Simulation summary

tetragonal Sc₂AlN₃ in I4/mmm, neutral vacancy on the scandium sublattice, periodic cell with 30 atoms by GGA-PBE → mean outward displacement of first-shell atoms from the defect site 0.132 Å, maximum change in position of a host atom 0.351 Å
rhombohedral Hf₂Ti₂CN₃ in R-3m, neutral vacancy on the carbon sublattice, periodic cell with 32 atoms by GGA-PBEsol → mean outward displacement of first-shell atoms from the defect site 0.114 Å, maximum change in position of a host atom 0.115 Å